Calculated properties

r2SCAN+U run on CrAg3F7 in Cm, monoclinic finished: Ag RMS displacement per axis at 0 K = 0.049 Å, Cr RMS displacement per axis at 0 K = 0.042 Å, F RMS displacement per axis at 0 K = 0.070 Å
r2SCAN+U run on CaMn2O4 in Pbcm finished: Ca RMS displacement per axis at 0 K = 0.045 Å, Mn RMS displacement per axis at 0 K = 0.040 Å, O RMS displacement per axis at 0 K = 0.055 Å
r2SCAN meta-GGA run on SrYO4B in Pnma, orthorhombic finished: Sr RMS displacement per axis at 0 K = 0.039 Å, Y RMS displacement per axis at 0 K = 0.036 Å, B RMS displacement per axis at 0 K = 0.053 Å, O RMS displacement per axis at 0 K = 0.059 Å
r2SCAN+U run on CrNa2F4 in P2_1/c, monoclinic finished: Na RMS displacement per axis at 0 K = 0.067 Å, Cr RMS displacement per axis at 0 K = 0.046 Å, F RMS displacement per axis at 0 K = 0.067 Å